Computed values

Within r²SCAN+D3(BJ), ordered NaCl₀.₇₅Br₀.₂₅ (#221) is found to have a static dielectric constant of 5.6. Within r2SCAN, CsLi₂Bi (#59) (remark: doubtful) is found to have a static dielectric constant of 11.1. Mg3ZnTe4 (P-43m) (+4.5% biaxial strain in the (111) plane) was studied in r2SCAN, where its static dielectric constant equals 8.8. Rb₂K₃AgO₂Te (#25) (+1% equibiaxial strain in (100)) was studied in PBEsol, where its static dielectric constant equals 8.0. ordered In₁.₂₅Ga₀.₂₅Al₀.₅O₃ (#1) (+3% equibiaxial strain in (100)) was studied in r2SCAN, where its static dielectric constant equals 13.0. Within PBEsol, TiGeO4 (I-4m2) (on the lattice of TiSnO4) (remark: doubtful: two programs disagree under PBEsol) is found to have a static dielectric constant of 34.2. Within PBEsol, AgSnGaF₆ (#143) ((0001) plane strained biaxially by +3%, remaining dimensions unchanged) is found to have a static dielectric constant of 18.5. Within r²SCAN+D3(BJ)-ATM, Ba₃HfZrTiO₉ (#156) is found to have a static dielectric constant of 67.5. Within r²SCAN+D3(BJ)-ATM, CsAcSeS (#10) is found to have a static dielectric constant of 11.2. CsKSeS (P3m1) was studied in PBEsol, where its static dielectric constant equals 6.3. ordered Hf₀.₅Zr₀.₅RhSb (#160) was studied in PBEsol, where its static dielectric constant equals 22.1. Within PBEsol, NaBiSeTe (#160) is found to have a static dielectric constant of 37.3. Within r2SCAN, wurtzite CdS (P63mc) (+2% uniaxial strain along [0001], other dimensions held) is found to have a static dielectric constant of 9.2. In the lab, unstrained CdS (P63mc) shows a static permittivity of 9.02 (300 K, for shear acoustic mode). Within r2SCAN, Ag2ScF5 (Immm) is found to have a static dielectric constant of 9.1. Na₃Li₃TePo₂ (#44) (+0.75% [001] uniaxial strain) was studied in r2SCAN, where its static dielectric constant equals 8.7. BSbO₄ (#216) was studied in r2SCAN, where its static dielectric constant equals 5.7. Within r2SCAN, ordered Ba₀.₂Sr₀.₄Ca₀.₄O (#12) is found to have a static dielectric constant of 25.5. lanthanum ditelluride (LaTe₂) (#12) (+1.5% [100] uniaxial strain) was studied in r2SCAN, where its static dielectric constant equals 22.3. Ba2Ga4Te5Se3 (Pm) was studied in PBEsol (remark: doubtful), where its static dielectric constant equals 12.1. Within r2SCAN, ordered AlP₀.₄Sb₀.₆ (#5) is found to have a static dielectric constant of 11.1. Within PBEsol, Sc2InAlN4 (Pm) is found to have a static dielectric constant of 13.0. SrCa₅O₆ (#12) ((001) plane strained biaxially by -1.5%, remaining dimensions unchanged) was studied in PBEsol, where its static dielectric constant equals 15.9. monocalcium aluminate (CaAl₂O₄) (#11) (+1.2% [100] uniaxial strain) was studied in PBEsol, where its static dielectric constant equals 10.7. Ge₃P₄ (#159) was studied in r2SCAN (remark: doubtful), where its static dielectric constant equals 16.5.